First-principles data

DFT-r2SCAN gives the thulium silver telluride TmAgTe₂ in P3m1 a shear modulus of elasticity of 14 GPa and an elastic modulus (E) of 39 GPa.

DFT-r2SCAN predicts that the barium manganese tantalum oxide Ba₃MnTa₂O₉ in P3̄m1 has a theoretical E_P at the smallest direct gap of 0.00 eV.

DFT-r2SCAN predicts that the Tb-Fe-Al compound TbFe₆Al₆ in Immm has an enthalpy of formation of -0.33 eV atom⁻¹.

DFT-HSE06 predicts that the magnesium mercury tin phosphide MgHgSn₂P₄ in I4̄ (temperature: 300) has a lattice thermal conductivity along the most conductive direction at room temperature from the Boltzmann transport equation with HSE06 of 5.97 W/(m K), an orientation-averaged phonon thermal conductivity at room temperature excluding phonon-isotope scattering (BTE with the HSE06 hybrid functional) of 5.87 W/(m K), a four-phonon scattering fraction for heat-carrying phonons at room temperature (BTE, HSE06) of 17.3 %, a mean free path above which phonons carry half of the heat at room temperature (Boltzmann transport, HSE06) of 194.0 nm, a lattice thermal conductivity along the a axis at room temperature from the Boltzmann transport equation with HSE06 of 5.97 W/(m K) and a κ_ph,b (300 K, HSE06 BTE) of 5.97 W/(m K).